Calculated properties

Li₂Au₂SeS (space group C2/m, no. 12), -0.5% equibiaxial strain in (010) | DFT-HSE06 | calculated minimum direct energy gap 2.412 eV | strain energy 0.180 meV/atom | average in-plane stress (tensile positive) -0.217 GPa
KHBr2 (space group I4/mcm) | optB88-vdW | hole conductivity effective mass (directional harmonic mean) 0.981 m_0 | Voigt–Reuss–Hill shear modulus 8.73 GPa | Young's modulus E in the Hill approximation 22.91 GPa | elastic stiffness coefficient c11 37.48 GPa | elastic stiffness coefficient c12 20.73 GPa
In₅AlN₄P₂ (space group R3, no. 146) | DFT-HSE06 | electronic density of states near the Fermi level (within about 0.4 eV) 0.072 states/eV per atom
CaTiN₂ (space group P3m1, no. 156) | PBEsol+DMFT | calculated band-gap energy 2.30 eV
Ba2PdNiSb2 (space group P-6m2) | DFT-PBEsol | elastic stiffness coefficient c13 30.80 GPa | elastic stiffness coefficient c33 73.80 GPa | elastic stiffness coefficient c44 24.56 GPa | largest atomic spin magnetic moment 0.167 μB | ν_H 0.333 | longitudinal wave speed c_L in a polycrystal 3.577 km s⁻¹
SrLiSb (space group P6₃/mmc, no. 194) | optPBE-vdW (remark: without LO-TO splitting) | maximum zone-center phonon frequency (no LO-TO splitting) 359 cm^-1
C₄H₈N₂O₂Se (space group P1̄, no. 2), 3 GPa | HISS | calculated minimum direct energy gap 3.636 eV | hole conductivity effective mass (directional harmonic mean) 2.610 m_0
TeAs₂ (space group P3̄m1, no. 164), 0.5 GPa | r²SCAN+D3(BJ) | a-axis length 3.912 angstrom | unit-cell edge length c 16.56 angstrom | density 6.297 g cm⁻³ | average nearest-neighbor distance 2.709 angstrom | shortest Te nearest-neighbour distance 2.787 angstrom | largest Te–ligand distance in the first coordination shell 2.949 angstrom
In8P3Sb5 (space group Cm), Cm order with 42% unlike pairs | DFT-PBEsol | E_form -0.09 eV per atom
lithium oxide (space group Fm3̄m, no. 225) | optB88-vdW | ν_H 0.166 | longitudinal wave speed c_L in a polycrystal 9.377 km s⁻¹ | polycrystalline transverse sound velocity 5.933 km s⁻¹ | Debye characteristic temperature from elastic data 963.0 K
TiPtNi₂Al₄ (space group R3m, no. 160) | DFT-PBEsol | atomic volume 13.5 Å3/atom
YZnIn (space group P6̄m2, no. 187) | PET-MAD-S 1.6 (machine-learned potential) | wavenumber of the lowest-lying optical phonon at the Brillouin zone centre (negative if imaginary) 60.02 cm^-1
NaZn₄As₃ (space group R3̄m, no. 166), +1.6% [112̄0] uniaxial strain | DFT-PBEsol | electronic density of states near the Fermi level (within about 0.2 eV) 0.061 states/eV per atom | strain energy 1.164 meV/atom | uniaxial stress (tension positive) 1.235 GPa
Pd₁₂In₂AlGa (space group I4/mmm, no. 139) | DFT-PBEsol | density 11.11 g cm⁻³ | average nearest-neighbor distance 2.721 angstrom | a-axis length 5.555 angstrom | unit-cell edge length c 15.54 angstrom | mean Pd-site bond distance (CN = 12) 2.768 angstrom
Mg₃CoAu₂ (space group P4/mmm, no. 123) | PBEsol+DMFT | largest paramagnetic-state d-shell local moment at long times 0.482 μB | maximum short-time (τ = 0) d-shell moment 1.368 μB | m*/m_band 1.571
Fr₂TeCl₆ (space group Fm3̄m, no. 225) | DFT-PBEsol | elastic stiffness coefficient c44 6.85 GPa | median optical excitation energy 6.482 eV | ν_H 0.269 | longitudinal wave speed c_L in a polycrystal 2.047 km s⁻¹ | polycrystalline transverse sound velocity 1.151 km s⁻¹ | Debye characteristic temperature from elastic data 119.3 K
In₄AlP₃Bi₂ (space group I4̄m2, no. 119) | r²SCANh | calculated band-gap energy 0.15 eV
SrPdBr₆ (space group R3̄, no. 148) | PBEsol+DMFT | largest paramagnetic-state d-shell local moment at long times 0.000 μB | maximum short-time (τ = 0) d-shell moment 1.012 μB
pyrite platinum pernitride, -1% equibiaxial strain in (111) | DFT-r2SCAN | electron effective mass 0.60 m_0
Cu2ZnGeTe4 (space group I-42m) | PET-OMAD-S (machine-learned potential) | E_form -0.13 eV per atom
Tb₃ZrAs₄ (space group Cmmm, no. 65) | DFT-HSE06 | electronic density of states near the Fermi level (within about 0.2 eV) 0.218 states/eV per atom | spin polarisation near the Fermi level 2.81 % | largest atomic spin magnetic moment 6.042 μB
VGa4 (space group Im-3m), on the lattice of MnGa4 | TM | net magnetization 0.10 Bohr magnetons per atom
C₈H₆O₂ (space group P2₁/c, no. 14) | PBE0 | calculated band-gap energy 4.38 eV
HfZrPt2Pd4 (space group P4/mmm), -0.8% biaxial strain in the (110) plane | DFT-PBEsol | strain energy 2.037 meV/atom | average in-plane stress (tensile positive) -2.654 GPa